Calculations on Ta5Mo4Pt (space group P4/mmm) with vdW-DF3-opt2 yield a theoretical Eg of 0.00 eV.